- amorphous Al2O3 with 7.2 OH per nm², carrying the product of O-H* + Ru(EtCp)(dmpd) → O-Ru(EtCp)* + Hdmpd, reaction Ru(EtCp)* + H2 → RuH(EtCp)* + H* (with that H on an atom that held the fragment), 1.11 nm² cell: HSE06-D3(BJ)//r2SCAN+rVV10 (remark: not checked against measurements; a bond of the adsorbed molecule is much longer than in the gas; one patch of a glass that a learned potential made; the slab has a lower form) activation energy E$_a$ referenced to the adsorbed state 0.87 eV